DFT results

Calculations on ZrPt₂S₆ (C2/m, no. 12) with PET-OMAD-S+D3(BJ) (machine-learned potential) (remark: doubtful: it relaxed to a cell whose proportions differ from the given one's by over 8%) yield a polycrystalline shear modulus in the Voigt-Reuss-Hill approximation of 31.43 GPa, a modulus of elasticity (Hill average) of 79.54 GPa and a Poisson's ratio from the Hill-averaged bulk and shear moduli of 0.265. Calculations on CSe₂ (P4₂/mnm, no. 136) with optB86b-vdW yield a polycrystalline shear modulus in the Voigt-Reuss-Hill approximation of 2.04 GPa, a modulus of elasticity (Hill average) of 5.51 GPa, a stiffness matrix element C11 of 6.72 GPa, a stiffness matrix element C12 of 5.57 GPa and a stiffness matrix element C13 of 5.66 GPa. Calculations on Tl₂Cu₂HfSe₄ (C2/m, no. 12) with SevenNet-0 (machine-learned potential) yield a polycrystalline shear modulus in the Voigt-Reuss-Hill approximation of 7.81 GPa, a modulus of elasticity (Hill average) of 20.71 GPa, a Poisson's ratio from the Hill-averaged bulk and shear moduli of 0.326, a polycrystalline longitudinal sound velocity of 1.951 km/s, a polycrystalline transverse sound velocity of 0.993 km/s and a θD from elastic constants of 114.9 K. With SevenNet-l3i5 (machine-learned potential), we obtain for ScNi2Cd (Fm-3m) a polycrystalline shear modulus in the Voigt-Reuss-Hill approximation of 17.75 GPa, a modulus of elasticity (Hill average) of 50.84 GPa, a stiffness matrix element C11 of 129.5 GPa, a stiffness matrix element C12 of 121.4 GPa, a stiffness matrix element C44 of 41.65 GPa and a Poisson's ratio from the Hill-averaged bulk and shear moduli of 0.432. With SevenNet-0 (machine-learned potential), we obtain for Sc₂NbSbO₈ (Cmmm, no. 65) (lattice parameters set to Sc₂BiSbO₈ values) a polycrystalline shear modulus in the Voigt-Reuss-Hill approximation of 77.23 GPa, a modulus of elasticity (Hill average) of 196.8 GPa, a Poisson's ratio from the Hill-averaged bulk and shear moduli of 0.274, a polycrystalline longitudinal sound velocity of 7.289 km/s, a polycrystalline transverse sound velocity of 4.065 km/s and a θD from elastic constants of 575.9 K. Calculations on HfMoNb (P4/nmm, no. 129) with PET-OMAD-S (machine-learned potential) yield a polycrystalline shear modulus in the Voigt-Reuss-Hill approximation of 39.26 GPa, a modulus of elasticity (Hill average) of 107.4 GPa, a stiffness matrix element C11 of 223.9 GPa, a stiffness matrix element C12 of 107.0 GPa, a stiffness matrix element C13 of 90.58 GPa and a stiffness matrix element C33 of 201.9 GPa. With PET-OMat-S (machine-learned potential), we obtain for HfZr₄Zn (P4/mmm, no. 123) a polycrystalline shear modulus in the Voigt-Reuss-Hill approximation of 39.44 GPa, a modulus of elasticity (Hill average) of 103.3 GPa, a stiffness matrix element C11 of 138.8 GPa, a stiffness matrix element C12 of 55.75 GPa, a stiffness matrix element C13 of 75.79 GPa and a stiffness matrix element C33 of 122.0 GPa. Calculations on TiAg3 (P4/nmm) with PET-MAD-S 1.6 (machine-learned potential) yield a polycrystalline shear modulus in the Voigt-Reuss-Hill approximation of 39.55 GPa, a modulus of elasticity (Hill average) of 104.6 GPa, a stiffness matrix element C11 of 156.8 GPa, a stiffness matrix element C12 of 57.43 GPa, a stiffness matrix element C13 of 83.00 GPa and a stiffness matrix element C33 of 124.2 GPa. With PET-OMAD-S (machine-learned potential), we obtain for Cu₆SnWSe₈ (F4̄3m, no. 216) a polycrystalline shear modulus in the Voigt-Reuss-Hill approximation of 18.30 GPa, a modulus of elasticity (Hill average) of 49.18 GPa, a stiffness matrix element C11 of 68.40 GPa, a stiffness matrix element C12 of 44.56 GPa, a stiffness matrix element C44 of 24.39 GPa and a Poisson's ratio from the Hill-averaged bulk and shear moduli of 0.344. Calculations on K₂ScH₅ (P4/mmm, no. 123) (lattice parameters set to K₂AlH₅ values) with r2SCAN yield a polycrystalline shear modulus in the Voigt-Reuss-Hill approximation of 15.64 GPa, a modulus of elasticity (Hill average) of 40.84 GPa, a stiffness matrix element C11 of 55.39 GPa, a stiffness matrix element C12 of 10.89 GPa and a stiffness matrix element C13 of 22.26 GPa. Calculations on BaAgAl₃ (I4mm, no. 107) with PET-OMat-S (machine-learned potential) yield a polycrystalline shear modulus in the Voigt-Reuss-Hill approximation of 27.55 GPa, a modulus of elasticity (Hill average) of 69.78 GPa, a stiffness matrix element C11 of 85.55 GPa, a stiffness matrix element C12 of 20.60 GPa, a stiffness matrix element C13 of 41.33 GPa and a stiffness matrix element C33 of 70.45 GPa. With MACE-MPA-0 (machine-learned potential), we obtain for TiNbNiSi₃ (Amm2, no. 38) a polycrystalline shear modulus in the Voigt-Reuss-Hill approximation of 69.33 GPa, a modulus of elasticity (Hill average) of 181.9 GPa, a Poisson's ratio from the Hill-averaged bulk and shear moduli of 0.312, a polycrystalline longitudinal sound velocity of 6.777 km/s, a polycrystalline transverse sound velocity of 3.543 km/s and a θD from elastic constants of 487.1 K.